First-principles data

| formula | symmetry | system | theory | net spin moment [μB per atom] |
|---|---|---|---|---|
| Mn2C | Pnnm | - | MS-PBEl | 1.65 |
| VMo2TaSe8 | P3m1 | +0.75% uniaxial strain along [11-20] | LDA | 0.07 |
| Ta3Co7RuAl | P3m1 | - | HSEsol | 1.19 |
| TaFeNi2 | P4/mmm | - | PBEsol | 0.20 |